{"compound": "ZnBi2O4", "space_group": "C2/m", "system": "Ge substituting for Bi, 1 in 8", "method": "DFT-LDA", "remark": "doubtful: it includes the strain energy of another functional's geometry", "energy of substitution [eV]": 0.02}
{"compound": "HfRu2Si2", "space_group": "I4/mmm", "system": "Ge_Si, site fraction 1/10", "method": "rMS-RPBEl", "remark": "doubtful: it includes the strain energy of another functional's geometry", "energy of substitution [eV]": 0.71}
{"compound": "Nb2Se3Te", "space_group": "P-6m2", "system": "As substituting for Te, 1 in 6", "method": "r2SCAN meta-GGA", "remark": "doubtful: it includes the strain energy of another functional's geometry", "energy of substitution [eV]": 0.52}
{"compound": "Ba2Zn4AlSn3", "space_group": "C222", "system": "Cu substituting for Zn (site 2 of 3), 1 in 12", "method": "GGA-PBEsol", "energy of substitution [eV]": 0.25}
{"compound": "Au3Ag7In2", "space_group": "P2/m", "system": "Sn_In, site fraction 1/4", "method": "r2SCAN meta-GGA", "energy of substitution [eV]": 0.24}
{"compound": "VMo", "space_group": "Pm-3m", "system": "Nb_V, site fraction 1/16", "method": "GGA-PBEsol", "energy of substitution [eV]": 0.24}
{"compound": "WAl5", "space_group": "P6_322", "system": "Na_W, site fraction 1/8", "method": "GGA-PBEsol", "energy of substitution [eV]": 3.02}
{"compound": "BaPdGa6", "space_group": "P4/mmm", "system": "Cu substituting for Pd, 1 in 4", "method": "r2SCAN+SOC", "energy of substitution [eV]": 1.12}
{"compound": "MgZr6Al", "space_group": "P4/mmm", "system": "In_Mg, site fraction 1/4", "method": "BLYP", "remark": "doubtful: it includes the strain energy of another functional's geometry", "energy of substitution [eV]": -0.73}
{"compound": "ilmenite-type ZnSiO3", "system": "Ga_Zn, site fraction 1/8", "method": "MACE-MPA-0+D3(BJ) (machine-learned potential)", "energy of substitution [eV]": 0.27}
{"compound": "BaAl2O4", "space_group": "P6_322", "system": "P_O (5-fold site), site fraction 1/24", "method": "HSE06 hybrid DFT", "remark": "doubtful: it includes the strain energy of another functional's geometry", "energy of substitution [eV]": 6.86}
{"compound": "Hf3NbS8", "space_group": "P-3m1", "system": "As substituting for S (site 3 of 4), 1 in 24", "method": "PET-OMat-S (machine-learned potential)", "remark": "doubtful: it includes the strain energy of another functional's geometry", "energy of substitution [eV]": 2.84}
{"compound": "GaAl3As2Sb2", "space_group": "P-4m2", "system": "Zn_Ga, site fraction 1/4", "method": "r2SCAN meta-GGA", "energy of substitution [eV]": 0.56}
{"compound": "As2SSe2", "space_group": "C2/m", "system": "Cd_As (6-fold site), site fraction 1/12", "method": "HSE06+D3(BJ)", "remark": "doubtful: it includes the strain energy of another functional's geometry", "energy of substitution [eV]": -0.42}
{"compound": "Mn5Si3-type Y5Si3", "system": "Ba_Y (15-fold site), site fraction 1/20", "method": "r2SCAN meta-GGA", "energy of substitution [eV]": 1.76}
{"compound": "Ti3Pt2Zn", "space_group": "Pmma", "system": "Mn substituting for Ti (next to 6 Pt, 4 Ti and 2 Zn), 1 in 12", "method": "GGA-PBEsol", "energy of substitution [eV]": 0.88}
{"compound": "Ca3LaPd4", "space_group": "P4/mmm", "system": "Y_Ca (next to 6 Ca and 8 Pd), site fraction 1/12", "method": "r2SCAN+SOC", "remark": "doubtful: it includes the strain energy of another functional's geometry", "energy of substitution [eV]": -0.63}
{"compound": "alpha-CdP2", "system": "Ni_Cd, site fraction 1/8", "method": "PET-OMat-S+D3(BJ) (machine-learned potential)", "energy of substitution [eV]": 0.03}
{"compound": "hexagonal Ni3Sn", "system": "Co_Sn, site fraction 1/6", "method": "r2SCAN+rVV10", "energy of substitution [eV]": 1.39}
{"compound": "pilsenite (Bi4Te3)", "system": "Ti_Bi (3-fold site), site fraction 1/16", "method": "DFT-LDA", "remark": "doubtful: it includes the strain energy of another functional's geometry", "energy of substitution [eV]": 1.26}
{"compound": "PtCu3", "space_group": "Pm-3m", "system": "Sb_Cu, site fraction 1/24", "method": "GGA-PBEsol", "energy of substitution [eV]": -0.43}
{"compound": "Y4HfN5", "space_group": "I4/m", "system": "B_N (next to 2 Hf and 4 Y), site fraction 1/15", "method": "r2SCAN+rVV10", "energy of substitution [eV]": 4.18}
{"compound": "Cu2ZnSnSe4", "space_group": "I-42m", "system": "C_Se, site fraction 1/16", "method": "TM", "remark": "doubtful: it includes the strain energy of another functional's geometry", "energy of substitution [eV]": 3.64}
{"compound": "K2AuP", "space_group": "Cmcm", "system": "Bi_P, site fraction 1/8", "method": "WC", "remark": "doubtful: it includes the strain energy of another functional's geometry", "energy of substitution [eV]": 0.51}